{"formula": "tetragonal Au-Mg compound Au₃Mg", "sg": "I4/mmm, tetragonal", "case": "-1% [001] uniaxial strain", "xc": "DFT (r2SCAN)", "average DOS within approximately ±0.2 eV of the Fermi level [states/eV per atom]": 0.277, "average vF [10⁵ m/s]": 12.46, "E_strain [meV per atom]": 0.299, "uniaxial tensile stress (negative in compression) [GPa]": -0.553}
{"formula": "trigonal SnPtS₃Te", "sg": "P3m1, trigonal", "case": "-0.8% [11-20] uniaxial strain", "xc": "r2SCAN+rVV10", "average strain perpendicular to the loading direction [%]": 0.316}
{"formula": "hexagonal Cu₆Pd₂BiSb (copper palladium bismuth antimonide)", "sg": "P-6m2, hexagonal", "xc": "DFT (r2SCAN)", "formation energy [eV per atom]": 0.2}
{"formula": "Mg3NiAu2", "sg": "P4/mmm", "xc": "DFT (LDA)", "cell volume per atom [Å³/atom]": 16}
{"formula": "tetragonal DyMoO₄ (dysprosium molybdenum oxide)", "sg": "I4₁/amd, tetragonal", "xc": "DFT-PBEsol", "total magnetic moment per atom [μ_B/atom]": 0.7}
{"formula": "C9H11NO3", "sg": "P1", "case": "at 2 GPa", "xc": "DD-r2SCANH", "calculated min. direct gap [eV]": 5.998}
{"formula": "monoclinic Ba₂Ge₂AsP₃", "sg": "C2, monoclinic", "case": "-1.6% [001] uniaxial strain", "xc": "vdW-DF-C09", "E_strain [meV per atom]": 1.540, "uniaxial tensile stress (negative in compression) [GPa]": -1.177}
{"formula": "C₃NH₅Br", "case": "2D sheet", "xc": "mBEEF", "electron affinity [eV]": 2.8}
{"formula": "rhombohedral Cr₃Mo₃Si₂ (chromium molybdenum silicide)", "sg": "R-3, rhombohedral", "case": "at a pressure of 7.5 GPa", "xc": "DFT (r2SCAN)", "average DOS within approximately ±0.4 eV of the Fermi level [states/eV per atom]": 0.569}
{"formula": "rhombohedral Ga₂Al₂As₃Sb", "sg": "R3m, rhombohedral", "xc": "GFN1-xTB (tight binding)", "lowest zone-center optical phonon frequency (negative if imaginary) [1/cm]": 12.70}
{"formula": "monoclinic Fe-Co-Ni compound Fe₆CoNi₅", "sg": "P2/m, monoclinic", "xc": "PET-OMat-S (machine-learned potential)", "shear modulus (VRH average) [GPa]": 75.46, "Young's modulus E in the Hill approximation [GPa]": 196.3, "Poisson's ratio (Voigt–Reuss–Hill average)": 0.301, "aggregate compressional wave velocity VP [km/s]": 5.583, "isotropic aggregate VS [km/s]": 2.980, "Debye temperature ΘD from the average sound velocity [K]": 443.0}
{"formula": "orthorhombic NbCrB₂ (niobium chromium boride)", "sg": "Amm2, orthorhombic", "xc": "SCAN", "average DOS within approximately ±0.2 eV of the Fermi level [states/eV per atom]": 0.506, "average vF [10⁵ m/s]": 3.920}